Computed values

At the r2SCAN with HSE06 band edges level, Se_i in Rh2HgSe4 [Fd-3m, No. 227] (in the growth that favours it most) (remark: further charges may be stable) shows a defect formation energy of the 0 charge state for E_F at the valence band edge of 2.04 eV.
At the DFT-HSE06 level, a NiMg2O3(101) slab [Immm, No. 71] (terminated by MgO over NiO, from the bulk band edges) shows an E_vac − E_VBM of 5.6 eV.
At the DFT-HSE06 level, La on Ba's site in rock-salt BaSe [Fm-3m] shows a (+1/0) CTL above the VBM of 2.77 eV and a (+1/0) CTL below the CBM of 0.04 eV.
According to DFT-r2SCAN, the (001) surface of Y4Ag3Au [P4/mmm] (ending in Y over Au) has an electron work function of 3.4 eV.
According to DFT-HSE06, the (Ti_Hf–V_Si) defect complex in HfSiO4 [I4_1/amd, No. 141] (remark: the host may rearrange around Ti_Hf–v_Si(-5); Ti_Hf–v_Si(-5) may not be converged; Ti_Hf–v_Si can rearrange into a lower defect; shallow levels aren't counted) has a q_min (most negative stable charge) of -5 e.
At the r2SCAN+rVV10 level, a Ga2Mg2S5(0001) slab [P-3m1, No. 164] (terminated by S over Ga) shows a surface energy of 0.1 J/m2.
At the DFT-r2SCAN level, a Pd2BaS4(001) slab [P2_1/m, No. 11] (terminated by a half-occupied layer of Ba2S2 over S, from the bulk band edges) shows an E_vac − E_CBM of 2.8 eV.
According to DFT-r2SCAN, the dilute limit of Au doping in eta2-AlCu (remark: it replaces Cu; with a chemical potential of -0.32 eV for the replaced atom) has a heat of solution ΔH_sol from the pure element of -0.54 eV.